First-principles data

- initially bare Si(111), with adatoms and rest atoms (2×2), after adsorbing 10.4 I per nm², removal of one surface atom as SiI4(g), 1.53 nm² cell: HSE06//r²SCAN+rVV10 (remark: not checked against measurements; a rebuilt layer, which a real surface needn't reach; an upper bound) removal energy (at the easiest site found, with any ligands taken from the surface) -0.25 eV
- hydroxyl-terminated monoclinic-phase ZrO2(001) carrying 7.5 bridging OH groups per nm², after 7.5 OH groups per nm² were each replaced by one Cl, removal of one surface atom as ZrCl4(g), 1.07 nm² supercell: r²SCAN+rVV10 (remark: not checked against measurements; an upper bound) removal energy (at the easiest site found, with any ligands taken from the surface) 3.29 eV
- hexagonal La2O3(0001), clean at the outset, after O→Cl exchange of 3.3 O per nm² with 2 Cl per O removed, removal of one surface atom as LaCl3(g), 1.20 nm² supercell: r²SCAN+rVV10 (remark: not checked against measurements; a rebuilt layer, which a real surface needn't reach; an upper bound) removal energy (at the easiest site found, with any ligands taken from the surface) 6.85 eV
- initially bare Si0.5Ge0.5(100), with buckled dimers (p(2×2)), after adsorbing 19.6 O per nm², removal of one surface atom as Si(g), 1.23 nm² cell: r²SCAN+rVV10 (remark: not checked against measurements; a rebuilt layer, which a real surface needn't reach; an upper bound; one random arrangement of the alloy) removal energy (at the easiest site found, with any ligands taken from the surface) 8.19 eV
- ZrN(100), initially unterminated, after 9.5 N/nm² were exchanged for 3 F each, removal of one surface atom as ZrF2(g), 0.84 nm² supercell: RPBE//r²SCAN+rVV10 (remark: not checked against measurements; a rebuilt layer, which a real surface needn't reach; an upper bound; its electronic state is in doubt) removal energy (at the easiest site found, with any ligands taken from the surface) 4.02 eV
- Cl/4H-SiC(11-20) at 7.5 Cl per nm², starting from the bare surface, removal of one surface atom as SiCl(g), 1.07 nm² supercell: HSE06//r²SCAN+rVV10 (remark: not checked against measurements; an upper bound) removal energy (at the easiest site found, with any ligands taken from the surface) 3.90 eV
- initially unpassivated silver (111) surface with bromine adsorbed to an areal density of 3.5 atoms/nm², removal of one surface atom as AgBr(g), 0.86 nm² supercell: r²SCAN+rVV10 (remark: not checked against measurements; an upper bound) removal energy (at the easiest site found, with any ligands taken from the surface) 3.83 eV
- α-quartz SiO2(0001) with 9.7 F per nm², after adsorption of 1.4 HF per nm², removal of one surface atom as SiF4(g), 1.44 nm² supercell: RPBE//r²SCAN+rVV10 (remark: not checked against measurements; a rebuilt layer, which a real surface needn't reach; an upper bound) removal energy (at the easiest site found, with any ligands taken from the surface) 1.14 eV